Computed values

interstitial H near the Si(001)/SiO2 interface, 2.7 Å from interface 1 in a-SiO2, bonded to 1 O for q = +1 and to 1 Si for q = -1 by TASK (remark: one site in one model; its depth differs with its charge; the same calculation in HSE06 missed its lab check) => +1/-1 CTL with respect to the VBM of Si 0.61 eV